1. an isolated pair of neutral C and Ir atoms, lowest electronic state found: scalar-relativistic r2SCAN highest occupied molecular orbital (HOMO) energy at r = 0.2 Å -4.43 eV, highest occupied molecular orbital (HOMO) energy at r = 0.25 Å -4.39 eV, highest occupied molecular orbital (HOMO) energy at r = 0.3 Å -4.13 eV, highest occupied molecular orbital (HOMO) energy at r = 0.35 Å -3.78 eV, highest occupied molecular orbital (HOMO) energy at r = 0.4 Å -3.57 eV, highest occupied molecular orbital (HOMO) energy at r = 0.45 Å -3.46 eV
2. an isolated pair of neutral I and Ba atoms, lowest electronic state found, relative to the separate atoms: scalar-relativistic CCSD(T) (remark: not checked against measurements) two-body interaction energy at 1.6 Å separation 46.44 eV, two-body interaction energy at 1.8 Å separation 23.38 eV, two-body interaction energy at 2 Å separation 10.58 eV, two-body interaction energy at 2.2 Å separation 3.640 eV, two-body interaction energy at 2.4 Å separation -0.098 eV, two-body interaction energy at 2.6 Å separation -2.045 eV
3. initially bare TiN(100), after adsorbing 11.2 H per nm², removal of one surface atom as NH3(g), 0.71 nm² cell: r2SCAN+rVV10 (remark: not checked against measurements; a rebuilt layer, which a real surface needn't reach; an upper bound) removal energy at the easiest site found, with any ligands taken from the surface 1.19 eV
4. ZB InP, substitutional Hf impurity at the In site, charge state +1: DFT (PBEsol) diagonal element of the isotropic on-site force-constant matrix of Hf 13.8 eV/Å²
5. GaAs (F4̄3m), [110] tensile deformation with full transverse and shear relaxation: DFT (PBEsol) true tensile stress σ at ε = 15% 10.8 GPa, true tensile stress σ at ε = 17.5% 11.6 GPa, true tensile stress σ at ε = 20% 11.7 GPa, true tensile stress σ at ε = 22.5% 11.6 GPa, true tensile stress σ at ε = 25% 11.1 GPa
6. the gas-phase dissociation HfCl(NH2)⁺ → HfCl + NH2⁺: ωB97M-V//ωB97X-D3(BJ) (remark: not checked against measurements) E_diss at 0 K 8.66 eV
7. abstraction SiHCl₃(g) + SiCl₃(g) → SiHCl₂(g) + SiCl₄(g): ωB97X-D3(BJ) bond length r(Si–Cl) (reactant 1, reacting bond) 2.03 angstrom, Mayer's bond order for the reacting silicon-chlorine bond in the first-listed reactant 1.22, Hirshfeld charge q_Si in reactant 1 0.35 e
8. AlMe3 adsorbed on β-Si3N4(0001) with 6.0 Si-H and 6.0 NH per nm², 0.67 intact molecules per nm²: r2SCAN+rVV10 (remark: not checked against measurements) adsorption energy relative to half a TMA dimer in the gas phase -0.43 eV
9. electron-impact dissociative attachment of InOCl gas forming InO and Cl⁻: ωB97M-V//ωB97X-D3(BJ) (remark: not checked against measurements) minimum energy thermochemically required for the reaction at 0 K -0.49 eV
10. product complex of the gas-phase abstraction WH2Cp2 + Cl → WHCp2 + HCl, spin doublet: r2SCAN-D4//ωB97X-D3(BJ) (remark: not checked against measurements; strong spin-orbit coupling is left out) enthalpy relative to the separated reactants at 298 K -165.3 kJ mol⁻¹
11. α-quartz SiO₂(0001) with a geminal silanol density of 9.7 nm⁻², etch step (*O)SiF3 + MeOH(g) → *OH + SiF3(OCH3)(g) (MeOH breaking the last Si-O back bond; once the site has reacted with 1 HF), periodic slab with a lateral area of 1.44 nm²: HSE06-D3(BJ)//r2SCAN+rVV10 with a CCSD(T) cluster correction (remark: not checked against measurements; a better way to the gas may need less) desorption energy of the gas-phase product 0.32 eV
12. surface reaction CH₃NH₂_ads → CH₃_ads + NH₂_ads over Ru(101̄1): r2SCAN+rVV10//rev-vdW-DF2 (remark: the same calculation in rev-vdW-DF2 missed its lab check) Ea from the adsorbed reactant 1.71 eV, apparent activation energy relative to the gas-phase reactant 0.14 eV
13. uncharged 180° domain wall in an SnS-type monolayer of SnS, started between two rows, two walls per 10 cells: r2SCAN+rVV10 (remark: not checked against measurements; the wall may be at a saddle, and functionals differ widely) domain-wall energy per unit length (negative when stripes are favoured) 57.92 meV/Å, wall width (from the steepest gradient between rows) 3.9 Å, maximum polar displacement between domain walls normalized to the single-domain value 1
14. monoclinic (P21/c) ZrO2 with Ni on 6.25% of the cation sites and compensating vacancies on 3.12% of the O sites, stress-free, one quasi-random Zr30Ni2O62 cell: r2SCAN+rVV10 (remark: not checked against measurements) smallest of the three pseudocubic lattice parameters 5.138 angstrom, intermediate pseudocubic lattice parameter 5.200 angstrom, longest pseudocubic lattice parameter 5.302 angstrom
15. HfSiO4 (I41/amd), vacancy of Si, charge -1, spin 1/2, about C1 symmetry, nucleus: O with 2 Hf at 1.95 to 1.96 Å, 2.49 Å from the atom with the most spin: r2SCAN on HSE06 geometries (remark: in a test radical the isotropic part was over 25% off the all-electron value) ¹⁷O isotropic hyperfine coupling constant -23.3 MHz, ¹⁷O anisotropic hfi parameter (A∥ − a)/2 -7.29 MHz
16. aqueous cleavage of the Si-O bond of SiF2-O in the ring SiF2O(SiH2O)2 (a cluster model of strained SiO2) by water, extra explicit H2O: 3, medium: pure water, mechanism: associative: LC-ωPBE-D3(BJ)/SMD//B3LYP-D4 (remark: this method missed its lab check; the change with temperature is unreliable) log10 of the pseudo-first-order Eyring rate constant per bond in s⁻¹ at 80 °C in pure water 6.1, log10 of the pseudo-first-order Eyring rate constant per bond in s⁻¹ at 160 °C in pure water 5.9